First-principles data

transition-state theory on HSE06-D3(BJ)//r2SCAN+rVV10 with a ωB97M-V cluster correction gives the etch step Cl2(g) → Cl (on its neighbour Si) + Cl (on the site's own Si), with the surface's Si-Si (the named bond) parted (the first reaction of Cl2 near the Si-Si dimer bond of (*Si)2(*SiH)SiH) on Si(100) 2×1 with both atoms of every dimer bearing one H (1.18 nm² cell) (remark: r2SCAN+rVV10 missed its lab check on barriers; another bond may react more easily) a log10(rate/s⁻¹) per free site, from the gas at 1 Torr and 25 °C of -8.6, a log10(rate/s⁻¹) per free site, from the gas at 1 Torr and 250 °C of -3.6, a log10(rate/s⁻¹) per free site, from the gas at 1 Torr and 600 °C of -0.9, a log10 of the rate constant (s⁻¹) from the adsorbed state at 25 °C of -2.1 and a log10 of the rate constant (s⁻¹) from the adsorbed state at 250 °C of 4.0.
transition-state theory on HSE06-D3(BJ)//r2SCAN+rVV10 predicts that the reaction O-H* + Si2H6 → O-SiH3* + SiH4 (first ligand exchange) on amorphous SiO2 surface with an OH density of 4.1 nm⁻² (1.45 nm² cell) (remark: r2SCAN+rVV10 missed its lab check on barriers; one patch of a glass that a learned potential made) has a log10(rate/s⁻¹) per free site from the gas at 1 Torr, 100 °C of -15.6, a log10(rate/s⁻¹) per free site from the gas at 1 Torr, 200 °C of -12.0, a log10(rate/s⁻¹) per free site from the gas at 1 Torr, 300 °C of -9.6, a log10(rate/s⁻¹) per free site from the gas at 1 Torr, 400 °C of -8.0, a log10 of the rate constant in s⁻¹ from the adsorbed state at 100 °C of -13.3 and a log10 of the rate constant in s⁻¹ from the adsorbed state at 200 °C of -8.1.